Calculations on PtAg5 (P-6m2) with HISS yield a calculated energy band gap of 0.00 eV.